Simulation summary

Formula & System & Theory & Remark & Segregation energy relative to the most stable site in bulk Cu (negative = favourable) [eV] \\
\hline
Co diffusion along the coincidence interface of Cu(111) with Ta-terminated trigonal Ta2N(0001) & matched at 13:9 surface cells, rotated by 13.9°, Ta2N strained by -1.2% and -1.2% & DFT-r2SCAN & this method missed its lab check; an idealized interface & -0.28 \\
H diffusion along the Σ3 (112)[1-10] symmetric tilt grain boundary in fcc Cu & - & DFT-PBEsol & the same calculation in r2SCAN missed its lab check & -0.07 \\
bismuth diffusion along the coincidence-site-lattice interface between copper (111) and nitrogen-terminated TiN(111) & matched at 4:3 surface cells, rotated by 30°, TiN strained by -2.4% and -2.4% & RPBE & the same calculation in r2SCAN missed its lab check; an idealized interface & -0.34 \\
Mn diffusion along the coincidence-site-lattice interface between Cu(111) and Ti(0001) & matched at 4:3 surface cells, rotated by 30°, Ti strained by -0.6% and -0.6% & RPBE & the same calculation in r2SCAN missed its lab check; an idealized interface & -0.06 \\
C diffusion along the coincidence interface of Cu(111) with two sheets of 2H-MoS2 & matched at 19:12 surface cells, rotated by 6.6°, MoS2 strained by -0.2% and -0.2% & r2SCAN+rVV10 & the same calculation in r2SCAN missed its lab check; an idealized interface & -0.23 \\
Sn diffusion along the coincidence interface of Cu(111) with bcc Ta(110) & matched at 14:10 surface cells, rotated by 10.2°, Ta strained by 3.1% and -2.7% & RPBE & the same calculation in r2SCAN missed its lab check; an idealized interface & -0.45 \\